Computed values

| Formula | Space group | System | Functional | Remark | Result |
|---|---|---|---|---|---|
| hexagonal W$_{4}$AuSnC$_{2}$ | P-6m2, no. 187 | - | DFT (PBEsol) | doubtful: the cell is unstable against strain in DFT | elastic constant C11 325.1 GPa; elastic constant C12 170.2 GPa; elastic constant C13 190.8 GPa; elastic constant C33 341.0 GPa; elastic constant C44 -200.1 GPa |
| tetragonal VTiCN | P4/nmm, no. 129 | - | MACE-MPA-0 (machine-learned potential) | - | volume 9.5 Å³ per atom |
| cubic ScPtAgIn | F-43m, no. 216 | - | hybrid DFT (HSE06) | without LO-TO splitting | highest zone-center phonon 213 cm⁻¹ |
| trigonal MgCd$_{2}$STe$_{2}$ | P3m1, no. 156 | - | PET-MAD-S 1.6 (machine-learned potential) | - | formation energy -0.84 eV per atom |
| orthorhombic Cu$_{2}$SnSiO$_{6}$ | Pmm2, no. 25 | same cell size and shape as Cu$_{2}$SnGeO$_{6}$ | rVV10 | - | lowest optical phonon at the zone centre (negative if imaginary) 29.81 cm⁻¹ |
| Li2BaTiO4 | I-42m | - | DFT (r2SCAN) | - | calculated band gap 5.09 eV |
| Mg2Pb4TeSSe4 | C2/m | - | PET-MAD-S 1.6 (machine-learned potential) | - | shear modulus (Hill average) 21.69 GPa; Young's modulus (Hill average) 57.08 GPa; Poisson's ratio (Hill average) 0.316; longitudinal speed of sound in a polycrystal 3.408 km/s; transverse speed of sound in a polycrystal 1.768 km/s; elastic Debye temperature 196.4 K |
| monoclinic Zn$_{2}$Sb$_{2}$O$_{7}$ | C2/c, no. 15 | - | DFT (PBEsol) | - | transverse speed of sound in a polycrystal 2.069 km/s; elastic Debye temperature 284.9 K |
| orthorhombic Ba$_{4}$P$_{2}$O | Cmce, no. 64 | - | DFT (PBEsol) | - | lowest optical phonon at the zone centre (negative if imaginary) -27.48 cm⁻¹ |
| tetragonal BaCu$_{2}$O$_{2}$ | I4$_{1}$/amd, no. 141 | under +3% shear between [100] and [001] | DFT (r2SCAN) | - | energy relative to the unstrained cell 0.860 meV/atom; shear stress 0.559 GPa |
| rhombohedral BeHg$_{4}$S$_{4}$Se | R3m, no. 160 | - | DFT (PBEsol) | doubtful: differences from other cells or methods may come from unequal k-meshes, smearings or other settings | lowest optical phonon at the zone centre (negative if imaginary) 15.87 cm⁻¹ |
| tetragonal BaPt$_{2}$As | I-42d, no. 122 | at 0.5 gigapascals | DFT (PBEsol) | doubtful | density of states within about 0.2 eV of the Fermi level 0.323 states/eV per atom |